First-principles data

With PBEsol, we obtain for HfTi5C4 (space group C2/m) a volume per atom of 12.4 Å³ per atom.
With r2SCAN, we obtain for K2Bi8Se13(001) (space group C2/m) (remark: may be polar) a γ_surf of 0.34 J/m².